{"formula": "saddle point for the gas-phase Co(CH₂CHCH₂)(CO)₃ + HI → CoI(CO)₃ + CH₃CHCH₂ protonolysis reaction", "case": "singlet pathway", "xc": "ωB97X-D3(BJ)", "interatomic distance R(Co-C) of the cleaving bond [angstrom]": 1.96, "Co-C Mayer bond order (breaking bond)": 1.86, "interatomic distance R(H-I) of the cleaving bond [angstrom]": 2.07, "H-I Mayer bond order (breaking bond)": 0.45, "Co-I distance (forming bond) [angstrom]": 3.67, "Mayer bond order between the bond-forming Co and I atoms": 0.15}
{"formula": "gaseous Co(CO)(NO)(NMe3)⁻", "case": "doublet, anion of: carbonyl(nitrosyl)(trimethylamine)cobalt", "xc": "ωB97X-D3(BJ)", "central atom–ligand distance d(Co–C) [angstrom]": 1.737, "length of the shortest bond between central Co and ligand N [angstrom]": 1.814, "max. central atom-ligand distance d(Co-N) [angstrom]": 2.216, "min ∠C-Co-N [degrees]": 105, "maximum bond angle θ(C-Co-N) [degrees]": 159, "∠N–Co–N [degrees]": 96}